According to r2SCAN meta-GGA, CePt3 in Pm-3m has a shear modulus of 69 GPa and a Young's modulus of 185 GPa.